Simulation summary

1. Fe3Co (Imma): r²SCAN Fe 3d partial density of states at the Fermi level per eV per Fe atom 0.30, Co 3d partial density of states at the Fermi level per eV per Co atom 0.17
2. Ca2PdP3 (Fmmm): r²SCAN ε_2^inter(3 eV) 14, ε_2^inter(5 eV) 7.5